Simulation summary

Compound & Symmetry & Case & Theory & Remark & Result \\
\hline
rutile GeO2 & P42/mnm & As on Ge's site, charge +1, no free-carrier scattering, 1e20 defects/cm³, averaged over directions & r²SCAN + T-matrix and Boltzmann transport & this method missed its lab check on dopants that give free carriers; the defect's scattering is probably a little low; the change in the bonds probably reaches beyond the atoms calculated & κ$_{lat}$ at room temperature with the defect modeled as a pure force-constant perturbation 51.5 W/(m·K) \\
α-Al2O3 & R-3c & Ni on Al's site, charge +1, no free-carrier scattering, 1e20 defects/cm³, averaged over directions & HSE06 (partly with r²SCAN force constants) + T-matrix and Boltzmann transport & the same calculation in r2SCAN missed its lab check on dopants that give free carriers & lattice thermal conductivity at room temperature with defect scattering from the mass difference only 34.2 W/(m·K) \\
ZnInGaO$_{4}$ (indium gallium zinc oxide) & R3m & As substituting for Ga, ordered model, neutral, 1e20 defects/cm³, averaged over directions & PBEsol (partly with r²SCAN force constants) + T-matrix and Boltzmann transport & the same calculation in r2SCAN missed its lab check; the real, disordered material conducts heat much less well & lattice thermal conductivity at room temperature with defect scattering from the mass difference only 23.2 W/(m·K); κ$_{lat}$ at room temperature with the defect modeled as a pure force-constant perturbation 17.3 W/(m·K) \\
BN (boron nitride) & F$\bar{4}$3m & Cr substituting for B, charge +1, 2 unpaired electrons, no free-carrier scattering, 1e20 defects/cm³ & PBEsol (partly with r²SCAN force constants) + T-matrix and Boltzmann transport & the same calculation in r2SCAN missed its lab check on dopants that give free carriers; the defect's scattering is probably a little low; leaves out scattering by the defect's spin or reorientation; from a small supercell, whose images affect the defect strongly & lattice contribution to thermal conductivity at room temperature including boundary scattering with L$_{b}$ = 20 nm 58.1 W/(m·K); lattice contribution to thermal conductivity at room temperature including boundary scattering with L$_{b}$ = 100 nm 141 W/(m·K); lattice contribution to thermal conductivity at room temperature including boundary scattering with L$_{b}$ = 1000 nm 241 W/(m·K) \\
MgO & Fm-3m & As on O's site, charge +1, 2 unpaired electrons, no free-carrier scattering, 1e20 defects/cm³ & HSE06 (partly with r²SCAN force constants) + T-matrix and Boltzmann transport & the same calculation in r2SCAN missed its lab check on dopants that give free carriers; the defect's scattering is probably a little low; leaves out scattering by the defect's spin or reorientation & lattice contribution to thermal conductivity at room temperature including boundary scattering with L$_{b}$ = 20 nm 14.3 W/(m·K); lattice contribution to thermal conductivity at room temperature including boundary scattering with L$_{b}$ = 100 nm 20.6 W/(m·K); lattice contribution to thermal conductivity at room temperature including boundary scattering with L$_{b}$ = 1000 nm 27.0 W/(m·K) \\
germanium-I & - & Si substitutional, neutral, 1e20 defects/cm³ & HSE06 (partly with r²SCAN force constants) + T-matrix and Boltzmann transport & the same calculation in r2SCAN missed its lab check & lattice contribution to thermal conductivity at room temperature including boundary scattering with L$_{b}$ = 20 nm 8.13 W/(m·K); lattice contribution to thermal conductivity at room temperature including boundary scattering with L$_{b}$ = 100 nm 17.8 W/(m·K); lattice contribution to thermal conductivity at room temperature including boundary scattering with L$_{b}$ = 1000 nm 33.6 W/(m·K) \\
4H-silicon carbide & - & Cl substituting for C, 4H polytype, hexagonal (h) C site, charge +3, no free-carrier scattering, 1e20 defects/cm³, averaged over directions & HSE06 (partly with r²SCAN force constants) + T-matrix and Boltzmann transport & the same calculation in r2SCAN missed its lab check on dopants that give free carriers; the defect's scattering is probably a little low; from a small supercell, whose images affect the defect strongly & lattice contribution to thermal conductivity at room temperature including boundary scattering with L$_{b}$ = 20 nm 24.5 W/(m·K); lattice contribution to thermal conductivity at room temperature including boundary scattering with L$_{b}$ = 100 nm 51.9 W/(m·K); lattice contribution to thermal conductivity at room temperature including boundary scattering with L$_{b}$ = 1000 nm 106 W/(m·K) \\
zinc-blende GeSi & F-43m & Zn on Ge's site, ordered model, charge -2, no free-carrier scattering, 1e20 defects/cm³ & PBEsol (partly with r²SCAN force constants) + T-matrix and Boltzmann transport & the same calculation in r2SCAN missed its lab check on dopants that give free carriers; the real, disordered material conducts heat much less well & lattice contribution to thermal conductivity at room temperature including boundary scattering with L$_{b}$ = 20 nm 8.29 W/(m·K); lattice contribution to thermal conductivity at room temperature including boundary scattering with L$_{b}$ = 100 nm 19.0 W/(m·K); lattice contribution to thermal conductivity at room temperature including boundary scattering with L$_{b}$ = 1000 nm 40.6 W/(m·K) \\
C & Fd-3m & interstitial N, charge -1, no free-carrier scattering, 1e20 defects/cm³ & HSE06 (partly with r²SCAN force constants) + T-matrix and Boltzmann transport & the same calculation in r2SCAN missed its lab check on dopants that give free carriers; from a small supercell, whose images affect the defect strongly & lattice thermal conductivity at room temperature with defect scattering from force-constant changes only (defect mass neglected) 1190 W/(m·K) \\
β-silicon nitride & - & Be substituting for Si, charge -2, no free-carrier scattering, averaged over directions & r²SCAN + T-matrix and Boltzmann transport & this method missed its lab check on dopants that give free carriers; the defect's scattering is probably a little low; the change in the bonds probably reaches beyond the atoms calculated; this method makes the pure crystal's conductivity far too high & lattice thermal conductivity at room temperature for a defect concentration of 1 × 10¹⁷ cm⁻³ 205 W/(m·K); phonon thermal conductivity at room temperature and a defect density of 1 × 10¹⁸ cm⁻³ 204 W/(m·K); k$_{L}$ (300 K, defect conc. 1e19 cm⁻³) 198 W/(m·K); lattice thermal conductivity κ$_{L}$ (300 K, 1e20 defects/cm³) 161 W/(m·K); lattice thermal conductivity at room temperature for a defect concentration of 1 × 10²¹ cm⁻³ 84.8 W/(m·K) \\
diamond cubic Si & Fd-3m & Zn on Si's site, neutral, 2 unpaired electrons & r²SCAN + T-matrix and Boltzmann transport & this method missed its lab check; leaves out scattering by the defect's spin or reorientation; rough, as it's largely extrapolated to long waves; rough, as its electronic state depends on the k-points; sensitive to a small gap between the defect's levels & lattice thermal conductivity at room temperature for a defect concentration of 1 × 10²¹ cm⁻³ 26.1 W/(m·K) \\
AlSb (aluminum antimonide) & F$\bar{4}$3m & P substituting for Sb, neutral, 1e20 defects/cm³ & r²SCAN + T-matrix and Boltzmann transport & this method missed its lab check & lattice contribution to thermal conductivity at room temperature including boundary scattering with L$_{b}$ = 20 nm 4.60 W/(m·K); lattice contribution to thermal conductivity at room temperature including boundary scattering with L$_{b}$ = 100 nm 9.76 W/(m·K); lattice contribution to thermal conductivity at room temperature including boundary scattering with L$_{b}$ = 1000 nm 19.2 W/(m·K) \\
zinc-blende GaAs & F-43m & S on As's site, charge +1, no free-carrier scattering, 1e20 defects/cm³ & HSE06 (partly with r²SCAN force constants) + T-matrix and Boltzmann transport & the same calculation in r2SCAN missed its lab check on dopants that give free carriers; the defect's scattering is probably a little low & lattice contribution to thermal conductivity at room temperature including boundary scattering with L$_{b}$ = 20 nm 6.76 W/(m·K); lattice contribution to thermal conductivity at room temperature including boundary scattering with L$_{b}$ = 100 nm 14.9 W/(m·K); lattice contribution to thermal conductivity at room temperature including boundary scattering with L$_{b}$ = 1000 nm 27.9 W/(m·K) \\
zinc-blende AlP & F-43m & B on Al's site, neutral & HSE06 (partly with r²SCAN force constants) + T-matrix and Boltzmann transport & the same calculation in r2SCAN missed its lab check & lattice thermal conductivity at room temperature for a defect concentration of 1 × 10¹⁷ cm⁻³ 105 W/(m·K); phonon thermal conductivity at room temperature and a defect density of 1 × 10¹⁸ cm⁻³ 104 W/(m·K); k$_{L}$ (300 K, defect conc. 1e19 cm⁻³) 98.0 W/(m·K); lattice thermal conductivity κ$_{L}$ (300 K, 1e20 defects/cm³) 69.4 W/(m·K); lattice thermal conductivity at room temperature for a defect concentration of 1 × 10²¹ cm⁻³ 32.7 W/(m·K) \\
cubic boron arsenide & - & Sb substituting for B, neutral & HSE06 (partly with r²SCAN force constants) + T-matrix and Boltzmann transport & the same calculation in r2SCAN missed its lab check; rough, as its electronic state depends on the k-points; rough, as an atom is too loosely held to be harmonic; the force constants are rough & lattice thermal conductivity at room temperature for a defect concentration of 1 × 10¹⁷ cm⁻³ 1580 W/(m·K); phonon thermal conductivity at room temperature and a defect density of 1 × 10¹⁸ cm⁻³ 1260 W/(m·K); k$_{L}$ (300 K, defect conc. 1e19 cm⁻³) 474 W/(m·K); lattice thermal conductivity κ$_{L}$ (300 K, 1e20 defects/cm³) 91.4 W/(m·K) \\
α-Ga2O3 & R-3c & Zr on Ga's site, charge +1, no free-carrier scattering, 1e20 defects/cm³, averaged over directions & PBEsol (partly with r²SCAN force constants) + T-matrix and Boltzmann transport & the same calculation in r2SCAN missed its lab check on dopants that give free carriers; the defect's scattering is probably a little low & lattice contribution to thermal conductivity at room temperature including boundary scattering with L$_{b}$ = 20 nm 5.38 W/(m·K); lattice contribution to thermal conductivity at room temperature including boundary scattering with L$_{b}$ = 100 nm 8.12 W/(m·K); lattice contribution to thermal conductivity at room temperature including boundary scattering with L$_{b}$ = 1000 nm 11.9 W/(m·K) \\
wurtzite ZnO & P63mc & Si on Zn's site, charge +2, no free-carrier scattering, 1e20 defects/cm³, averaged over directions & r²SCAN + T-matrix and Boltzmann transport & this method missed its lab check on dopants that give free carriers & lattice thermal conductivity at room temperature with defect scattering from the mass difference only 44.5 W/(m·K) \\
zinc-blende GaP & F-43m & Sb on P's site, neutral, 1e20 defects/cm³ & PBEsol (partly with r²SCAN force constants) + T-matrix and Boltzmann transport & the same calculation in r2SCAN missed its lab check & lattice contribution to thermal conductivity at room temperature including boundary scattering with L$_{b}$ = 20 nm 6.55 W/(m·K); lattice contribution to thermal conductivity at room temperature including boundary scattering with L$_{b}$ = 100 nm 13.6 W/(m·K); lattice contribution to thermal conductivity at room temperature including boundary scattering with L$_{b}$ = 1000 nm 24.2 W/(m·K) \\
wurtzite gallium nitride & - & Cu substituting for Ga, charge -1, 1 unpaired electron, no free-carrier scattering, averaged over directions & r²SCAN + T-matrix and Boltzmann transport & this method missed its lab check on dopants that give free carriers; the defect's scattering is probably a little low; leaves out scattering by the defect's spin or reorientation; rough, as it's largely extrapolated to long waves & lattice thermal conductivity at room temperature for a defect concentration of 1 × 10²¹ cm⁻³ 19.5 W/(m·K) \\
rutile tin dioxide & - & Zr substituting for Sn, neutral, averaged over directions & r²SCAN + T-matrix and Boltzmann transport & this method missed its lab check & lattice thermal conductivity at room temperature for a defect concentration of 1 × 10¹⁷ cm⁻³ 47.1 W/(m·K); phonon thermal conductivity at room temperature and a defect density of 1 × 10¹⁸ cm⁻³ 47.1 W/(m·K); k$_{L}$ (300 K, defect conc. 1e19 cm⁻³) 46.7 W/(m·K); lattice thermal conductivity κ$_{L}$ (300 K, 1e20 defects/cm³) 43.7 W/(m·K); lattice thermal conductivity at room temperature for a defect concentration of 1 × 10²¹ cm⁻³ 32.3 W/(m·K) \\
zinc-blende InP & F-43m & Ag on In's site, charge -2, no free-carrier scattering & PBEsol (partly with r²SCAN force constants) + T-matrix and Boltzmann transport & the same calculation in r2SCAN missed its lab check on dopants that give free carriers; the defect's scattering is probably a little low; the change in the bonds probably reaches beyond the atoms calculated & lattice thermal conductivity at room temperature for a defect concentration of 1 × 10¹⁷ cm⁻³ 51.0 W/(m·K); phonon thermal conductivity at room temperature and a defect density of 1 × 10¹⁸ cm⁻³ 50.3 W/(m·K); k$_{L}$ (300 K, defect conc. 1e19 cm⁻³) 44.5 W/(m·K); lattice thermal conductivity κ$_{L}$ (300 K, 1e20 defects/cm³) 27.6 W/(m·K); lattice thermal conductivity at room temperature for a defect concentration of 1 × 10²¹ cm⁻³ 13.7 W/(m·K) \\
wurtzite aluminum nitride & P6$_{3}$mc & C substituting for N, neutral, 1 unpaired electron, averaged over directions & HSE06 (partly with r²SCAN force constants) + T-matrix and Boltzmann transport & the same calculation in r2SCAN missed its lab check; leaves out scattering by the defect's spin or reorientation; from a small supercell, whose images affect the defect strongly & lattice thermal conductivity at room temperature for a defect concentration of 1 × 10¹⁷ cm⁻³ 339 W/(m·K); phonon thermal conductivity at room temperature and a defect density of 1 × 10¹⁸ cm⁻³ 333 W/(m·K); k$_{L}$ (300 K, defect conc. 1e19 cm⁻³) 285 W/(m·K); lattice thermal conductivity κ$_{L}$ (300 K, 1e20 defects/cm³) 152 W/(m·K); lattice thermal conductivity at room temperature for a defect concentration of 1 × 10²¹ cm⁻³ 46.5 W/(m·K) \\
m-hafnium oxide & - & Ti substituting for Hf, neutral, 1e20 defects/cm³, averaged over directions & r²SCAN + T-matrix and Boltzmann transport & this method missed its lab check; the host's anharmonic force constants fit less well than usual & lattice thermal conductivity at room temperature with defect scattering from the mass difference only 12.3 W/(m·K); κ$_{lat}$ at room temperature with the defect modeled as a pure force-constant perturbation 11.9 W/(m·K) \\
ZB indium arsenide & - & Sc substituting for In, neutral, 1e20 defects/cm³ & HSE06 (partly with r²SCAN force constants) + T-matrix and Boltzmann transport & the same calculation in r2SCAN missed its lab check & lattice contribution to thermal conductivity at room temperature including boundary scattering with L$_{b}$ = 20 nm 2.96 W/(m·K); lattice contribution to thermal conductivity at room temperature including boundary scattering with L$_{b}$ = 100 nm 5.98 W/(m·K); lattice contribution to thermal conductivity at room temperature including boundary scattering with L$_{b}$ = 1000 nm 11.2 W/(m·K) \\